## clean Mo(110) vs. a-Si3N4, σ(NH2) = 4.3 nm⁻², σ(NH) = 4.3 nm⁻², initial uptake of Mo(C6H6)2 after the inhibitor bis(dimethylamino)dimethylsilane (100 Pa; a layer with a one-molecule gap in each cell wherever it stays), precursor supplied at 10 Pa
transition-state theory on optB88-vdW//r2SCAN+rVV10 (no better than guessing on published processes) results
remark: r2SCAN+rVV10 missed its lab check on sticking probabilities; first steps on ideal surfaces, not a film's selectivity; one patch of a glass that a learned potential made; the limits are for a further step that takes 1 s or no time; the slab has a lower form; this approach missed its lab check on selectivity; uptake on Mo(110) may be too high; uptake on Si3N4 may be too low
lower limit of log10 of the uptake-rate ratio Mo(110)/Si3N4 at 150 °C: 15.0
lower limit of log10 of the uptake-rate ratio Mo(110)/Si3N4 at 250 °C: 13.1
lower limit of log10 of the uptake-rate ratio Mo(110)/Si3N4 at 350 °C: 11.8
upper bound on log10 of the uptake-rate ratio, Mo(110) to Si3N4, at 150 °C: 17.5
upper bound on log10 of the uptake-rate ratio, Mo(110) to Si3N4, at 250 °C: 15.0
upper bound on log10 of the uptake-rate ratio, Mo(110) to Si3N4, at 350 °C: 13.3

## Ge-doped GaN (P63mc, 2.78% of Ga sites substituted, 1.2×10²¹ cm⁻³), periodic neutral impurities, r2SCAN lattice of the undoped host, spin-orbit coupling neglected
LAK on r2SCAN geometries results
remark: the same calculation in HSE06 missed its lab check
BM shift (undoped host, RBA, same electron density n): 1.488 eV
m*_e,opt of the undoped host in the RBA at matched carrier density: 0.460 m_0
unscreened plasma energy E_p for an equal density of conduction electrons in the frozen band structure of the undoped crystal: 1.91 eV

## diamond cubic Si (Fd-3m), interstitial Cr, net spin 5 μB at charge +1 and 4 μB at charge 0
DFT (r2SCAN) results
remark: such values missed their lab check
lattice relaxation energy in charge state +1, starting from the relaxed structure of charge state 0: 0.03 eV
Huang–Rhys factor on the q = +1 potential energy surface, starting from the q = 0 structure: 1.2
ħΩ (charge +1, +1/0 configuration coordinate): 28 meV
lattice relaxation energy in charge state 0, starting from the relaxed structure of charge state +1: 0.03 eV
Huang–Rhys factor on the q = 0 potential energy surface, starting from the q = +1 structure: 1.0
ħΩ (charge 0, +1/0 configuration coordinate): 25 meV

## Au (Fm-3m), Ni on Au's site at the intrinsic stacking fault on (111)
DFT (r2SCAN) results
magnetic moment of Ni at the site nearest the fault plane: 0.82 μB
local magnetic moment on Ni in the bulk-like region away from the fault: 0.36 μB